DFT results

## copper beryllium gallium selenide CuBe2GaSe4 (I-4)
r2SCAN+rVV10 results
formation enthalpy: -0.73 eV atom⁻¹

## barium copper scandium sulfide BaCuScS3 (Cmcm)
r2SCAN+rVV10 results
formation enthalpy: -1.92 eV atom⁻¹